Crystal & Case & Functional & Remark & Result \\
\hline
•Ga≡N3 defect near the interface of SiO$_{2}$ on polar-face Al$_{0.25}$Ga$_{0.75}$N & 0.6 Å into the Al0.25Ga0.75N from interface 1, the metal face, (0001), of Al0.25Ga0.75N against SiO2, total charge 0, reaction: among the atoms of Ga-H + NH3, a step that breaks Ga-H, Ga-O and N-H and forms Al-N, Al-H, Ga-O and H-H & r²SCAN+rVV10 & one path at one site in one model; the H2 is bound to the site; not checked against measurements & initial-state energy relative to the isolated neutral passivated site and gas-phase NH$_{3}$ -2.02 eV; product-state energy referenced to the isolated neutral passivated defect and gaseous NH$_{3}$ -0.88 eV \\
•Si≡O3 defect near the interface of SiO$_{2}$ on Si-strained Si$_{0.75}$Ge$_{0.25}$(001) & 3.6 Å into the amorphous SiO2 from interface 2, total charge 0, reaction: Si-H + NH3 → Si-NH2 + H2 & HSE06 & one path at one site in one model; an end point may not be fully relaxed; the reactants have a lower arrangement; not checked against measurements & initial-state energy relative to the isolated neutral passivated site and gas-phase NH$_{3}$ 0.21 eV \\